Computed values

Calculations on MoNb in Fd-3m, #227 (using the TaNb cell parameters) with LAK (remark: doubtful) yield a mean Fermi velocity of 5.614 10⁵ m/s.

Calculations on CuInCl4 in I-4, #82 with HSE06 hybrid DFT (remark: doubtful: it relaxed to a cell whose proportions differ from the given one's by over 8%) yield a lowest optical phonon at the zone centre (negative if imaginary) of 46.05 cm⁻¹.

With DD-r2SCANH, we obtain for Ba2NF in R-3m, #166 a calculated smallest direct gap of 2.349 eV.

Calculations on Ru2NiAl3 in P-3m1 (+4.5% biaxial strain in the (0001) plane, other dimensions held) with r2SCAN meta-GGA yield a mean distance to the nearest neighbour of 2.534 Å, a shortest distance from Ni to its first shell of neighbours of 2.540 Å and a longest distance from Ni to its first shell of neighbours of 2.661 Å.

With HSE06 hybrid DFT, we obtain for GaAl3N3P in Amm2, #38 (-1.5% strain along [010], no Poisson relaxation) a calculated smallest direct gap of 0.480 eV.

With PET-OMAD-S (machine-learned potential), we obtain for SiGe7 in P-4m2, #115 (-3% strain along [110], no Poisson relaxation) a lowest optical phonon at the zone centre (negative if imaginary) of 65.25 cm⁻¹.

Calculations on RhCu2Al in I4/mmm with DFT (PBEsol) yield a lowest optical phonon at the zone centre (negative if imaginary) of 159.5 cm⁻¹.

Calculations on Al2In2PAsSb2 in Fmm2 (+1% uniaxial strain along [100]) with DFT (PBEsol) yield a lowest optical phonon at the zone centre (negative if imaginary) of 57.24 cm⁻¹.

With MACE-MPA-0 (machine-learned potential), we obtain for Sc5C3N in P63mc, #186 (+4.5% shear, axes [0001] and [1-100]) an energy relative to the unstrained cell of 6.776 meV/atom and a shear stress of 3.163 GPa.

Calculations on NbAu in P4/nmm, #129 with MS2 yield a volume of 17 Å³ per atom.

With DFT (PBEsol), we obtain for Ba3SrSn2Te6 in Cm, #8 a mean electronic relative permittivity of 9.481 and a long-wavelength refractive index (mean over directions) of 3.079.

With MACE-MPA-0 (machine-learned potential), we obtain for Pb2ZnSeS2 in C2/c, #15 a lowest optical phonon at the zone centre (negative if imaginary) of -124.5 cm⁻¹.